DFT results

When substitutional bismuth (Bi_Si) in diamond cubic silicon (charge-state-specific ground-state geometry) is calculated with HSE06 hybrid DFT, the ε(+1/0) − E_VBM at ΔV/V = -1.5% (hydrostatic) is 1.100 eV and the ε(+1/0) − E_VBM at ΔV/V = +1.5% (hydrostatic) is 1.138 eV. When Si on Hf's site next to a vacancy of O in monoclinic HfO2 in P21/c (in its lowest form at each charge) is calculated with HSE06 hybrid DFT (remark: the supercell may bias an open shell's anisotropy; not checked against measurements), the ε(0/-1) − E_VBM at ΔV/V = -1.5% (hydrostatic) is 4.551 eV, the ε(0/-1) − E_VBM at ΔV/V = +1.5% (hydrostatic) is 4.515 eV, the Fermi level above EV at which the stable charge state changes between 0 and -1, with -2% biaxial strain in the (001) plane is 4.736 eV, the Fermi level above EV at which the stable charge state changes between 0 and -1, with +2% biaxial strain in the (001) plane is 4.435 eV, the ε(0/-1) − E_VBM under [100] uniaxial stress at -1% strain is 4.621 eV and the ε(0/-1) − E_VBM under [100] uniaxial stress at +1% strain is 4.422 eV. We ran HSE06 hybrid DFT on an indium substitutional on silicon (In_Si) in 4H-silicon carbide (charge-state-specific ground-state geometry) (remark: not checked against measurements) and found that its ε(0/-1) − E_VBM at ΔV/V = -1.5% (hydrostatic) is 0.489 eV, its ε(0/-1) − E_VBM at ΔV/V = +1.5% (hydrostatic) is 0.473 eV, its Fermi level above EV at which the stable charge state changes between 0 and -1, with -2% biaxial strain in the (001) plane is 0.497 eV, its Fermi level above EV at which the stable charge state changes between 0 and -1, with +2% biaxial strain in the (001) plane is 0.327 eV, its Fermi level above EV at which the stable charge state changes between 0 and -1, for the lowest-energy defect orientation at -1% strain under uniaxial stress along [100] is 0.467 eV and its Fermi level above EV at which the stable charge state changes between 0 and -1, for the lowest-energy defect orientation at +1% strain under uniaxial stress along [100] is 0.470 eV.